First-principles data

near-interfacial O vacancy in the am-Al2O3/SnO(001) heterostructure, 3-coordinated site (all Al) in amorphous Al2O3, 1.5 Å away from interface 2 by r2SCAN+rVV10 (remark: one site in one model; shallow levels aren't counted) -> thermodynamically stable charge state for all Fermi levels in the SnO gap 0.00 e